DFT results

Compound	Symmetry	Functional	Remark	Electron effective mass m* [m0]
Ta3NbCo4Si4	P-43m	DFT-LDA	-	0.23
ordered In1.5Ga0.5Te5	Cm	r²SCAN+D3(BJ)	-	0.26
Mg2CdZnSe4	Pmm2	DFT-LDA	-	0.13
Br1 Cl1 Pb2 Te1	C2/m	MS-B86bl	-	0.25
Pb2MgSnS4	P2/m	HLE17	-	0.24
Sr2LaNbO6	R-3	WC	-	0.82
Al1 Na1 S2	R-3m	r2SCAN meta-GGA	-	0.28
Al1 Ga1 In1 N3	P3m1	SCAN+rVV10	-	0.15
Ag1 H1 I2	I4/mcm	r2SCAN meta-GGA	-	0.19
O8 Pb5 Sn1	P-1	rVV10	doubtful	1.24
Al2 O5 Sr1 Zn1	C2	r2SCAN meta-GGA	-	0.39
F6 Li1 Sb1	Fm-3m	r²SCAN+D3(BJ)-ATM	-	0.99